Computed values

r2SCAN run on cristobalite-type BPO4 (space group I-4) finished: ΔH_f = -2.48 eV per atom
PBE run on KLiNb2O6 (space group R3, rhombohedral) finished: calculated band-gap energy = 4.01 eV
MACE-MPA-0 (machine-learned potential) run on Hg3SeTe2 (space group P-3m1, trigonal) finished: average volume per atom = 27.9 A^3/atom
PBEsol run on zinc telluride (space group P63mc, hexagonal), uniaxially strained by +0.5% along [0001] finished: calculated minimum direct energy gap = 1.266 eV; vs experiment: unstrained ZnTe (cubic, F-43m): band gap = 2.25 eV (300 K)